Within r2SCAN with HSE06 band edges, the K_Ba defect in BaCl2·H2O in #62 (under the most favorable growth conditions for the defect) (remark: further charges may be stable) is found to have a ΔEf(q = 0) with the Fermi energy at the VBM of 1.34 eV and a ΔEf(q = -1) with the Fermi energy at the VBM of 2.93 eV.

Within r2SCAN meta-GGA, the V_La⁰ defect in intermetallic LaAl4 in #139 (La-rich growth conditions) is found to have a defect formation energy without geometry optimisation of 3.30 eV.

Within r2SCAN+rVV10, the (101) surface plane of barium zirconium selenide Ba3Zr2Se7 in #139 (terminated by a half-occupied layer of Ba, with Se beneath) is found to have an E_surf of 0.53 J m⁻².

a KPO3NH3(001) slab in #14 (K-terminated, with O beneath) was studied in r2SCAN meta-GGA, where its E_surf equals 0.39 J m⁻².

A random alloy of ZnO0.969S0.031 in F-43m was studied in r2SCAN meta-GGA, where its E_mix equals 10.1 meV atom⁻¹, its interaction parameter of mixing Ω_mix equals 0.680 eV per shared site, its density ρ equals 5.68 g/cm^3 and its V/V_Vegard − 1 equals -0.2 %.

Within DD-RSH-CAM, the Li_Mg defect in olivine-type Mg2SnS4 (4c site (0.23, 0.25, 0.5)) is found to have a transition level ε(−1/+1) measured from the VBM of 1.30 eV and a transition level ε(−1/+1) measured down from the CBM of 2.59 eV.

Within HSE06 hybrid DFT, the V_Te defect in mercury cadmium telluride Hg2CdTe3 in #9 (on the 4a site, fractional coordinates 0.37, 0.42, 0.12) (remark: further charges may be stable) is found to have a transition level ε(+1/+2) measured from the VBM of 0.48 eV, a transition level ε(+1/+2) measured down from the CBM of 0.00 eV, a transition level ε(0/+1) measured from the VBM of 0.48 eV and a donor ionization energy (0/+1) of 0.00 eV.

Within r2SCAN meta-GGA, the (010) surface of YScAu6 in Pmm2 (ending in YAu over 2 Au) is found to have a work function Φ of 2.87 eV.